DFT results

Fm-3m VN(100)/Pm-3m BaSnO3(100) stack; r²SCAN+rVV10 (remark: this method failed a lab check: work of separation); work of separation: 2.64 J/m²
Au(111) on top of Li2CO3(001) (zabuyelite structure); r²SCAN+rVV10; spacing: 2.75 Å
Y3GaO6 (space group Cmc2_1); r²SCAN+rVV10; work of adhesion to Ag(111) by r2SCAN+rVV10: 0.79 J/m²
F-43m GaP(110) on F-43m ZnS(110); r²SCAN+rVV10 with HSE06 band edges; valence offset (film less substrate): 1.13 eV; conduction offset (film less substrate): -0.0648 eV [expt.: the interface of ZnS with GaP: valence band offset 0.83 eV (GaP's edge is the higher)]
I4/mmm Ba3In2O6(001) on Fd-3m Ge(110), fit 2; r²SCAN+rVV10; work of separation: 0.670 J/m²; shortest distance across: 1.92 Å; interface dipole: -2.47 eV
I-42d CuGaS2(110) with a P2_1/m ZrS3(001) overlayer; r²SCAN+rVV10 with HSE06 band edges; valence offset (film less substrate): -1.28 eV; conduction offset (film less substrate): -1.50 eV
In(001)–1L GeS interface; r²SCAN+rVV10; unrelaxed work of separation: 0.473 J/m²; spacing: 3.00 Å; work function of the contact: 3.99 eV; change of vacuum level on adding the sheet: 0.0160 eV
P21/c LaTaO4(001) on P42/mnm CoF2(100), fit 2; r²SCAN+rVV10; work of separation: 1.56 J/m²; shortest distance across: 1.94 Å; interface dipole: -2.34 eV